[r²SCAN+rVV10] YCoGaTe5 (space group P-1, #2): magnetic moment = 0.0 Bohr magnetons per atom
[r²SCAN+rVV10] NiSn2Te3 (space group P6_3/mmc, #194): calculated band-gap energy = 0.0 eV
[the RPA on the spins' coupling (on r²SCAN+U's orbitals)] Fe14(BF4)3F39 (space group R3): RPA ferromagnetic stabilization energy = -88 meV per magnetic atom
[r²SCAN+U] Co4AsO7 (space group F-43m): magnetic moment = 0.0 Bohr magnetons per atom